Computed values

Compound	Method	Remark	Result
film of ScNi2(100) on AuSn4(010)	r2SCAN+rVV10	-	W_sep 2.69 J/m2; closest atomic contact across the interface 2.46 Å; junction contact potential 0.10 eV
film of Ir(110) on NaLuS2(10-14)	r2SCAN+rVV10	this method failed a lab check: work of separation	W_sep 2.49 J/m2
film of Fe(110) on rhombohedral GeTe(11-20)	r2SCAN+rVV10	this method failed a lab check: work of separation	W_sep 2.27 J/m2
film of β-W(110) on RuAl(110)	r2SCAN+rVV10	-	W_sep 4.98 J/m2; closest atomic contact across the interface 2.40 Å; junction contact potential -0.10 eV
interface between Pd(001) and Pt2Si(100)	r2SCAN+rVV10	-	W_sep 3.56 J/m2; min(W_sep, 2γ_metal) 3.56 J/m2; equilibrium wetting angle θeq 46 degrees; interfacial spacing d 1.92 Å
Fm-3m PtIn2(111) on Fm-3m ScN(100)	r2SCAN+rVV10	this method failed a lab check: work of separation	W_sep 0.82 J/m2
Ir(111) on Ca-ended CaZrO3(010) (orthorhombic perovskite structure)	r2SCAN+rVV10	this method failed a lab check: a work of adhesion's change between two substrates	W_sep 1.34 J/m2; min(W_sep, 2γ_metal) 1.34 J/m2; equilibrium wetting angle θeq 123 degrees
film of AuSn(0001) on Sr(0001)	r2SCAN+rVV10	-	W_sep 2.84 J/m2; closest atomic contact across the interface 3.05 Å; junction contact potential 1.95 eV